KTO (Pm3̄m), nitrogen incorporated on the oxygen sublattice (N_{O}), 16.7% N
functional: r²SCAN
cell length a: 4.020 Å
mean distance between the dopant and its 2 nearest neighbours: 2.053 Å
volume change per atom: 2.263 %